Computed values

clean monoclinic ZrO2(-111) surface, surface Zr atom (bonded to 6 O, and to O of the adsorbate; 1.3 Å below the adsorbate-free surface's top heavy atom; one of 2 alike) beside reacted HCOOH (split into CHO2 (on Zr) and H (on O)), 0.75 nm⁻² coverage | r2SCAN ΔSCF on r2SCAN+rVV10 geometries (remark: its lab check passed, but had no case like this; other products may be lower; less sure for a transition metal in a compound) | ΔBE(Zr 3d5/2) vs. the substrate peak: 0.08 eV | Zr 3d5/2 initial-state shift vs. the substrate line: -0.02 eV | screening component of the substrate-referenced zirconium 3d5/2 binding-energy shift: 0.10 eV